rock-salt YSb (Fm-3m); r²SCAN; bulk modulus K 64 GPa; vs measured: bulk modulus = 58 GPa
PbIn2O5 (Cmcm), (100) surface; r2SCAN+rVV10; surface energy γ 0.95 J/m^2
stannite-type Cu2ZnSiTe4; AFQMC on cohesion (with the RPA's size correction); E_coh (AFQMC) 3.13 eV atom⁻¹; correlation fraction of the cohesive energy (E_coh^corr/E_coh) 54 %
X2-Sc2SiO5; HSE; computed E_gap 6.43 eV